DFT-r2SCAN gives monoclinic Pd8In2Sn [C2/m, No. 12] a plasma frequency of 5.71 eV, a rms Fermi velocity of 6.80 ×10⁵ m/s, a resistivity times mean free path of 11.0 ×10⁻¹⁶ Ω m², a lowest plasma frequency of 5.36 eV, a highest plasma frequency of 6.19 eV and a resistivity times mean free path along best axis of 10.0 ×10⁻¹⁶ Ω m².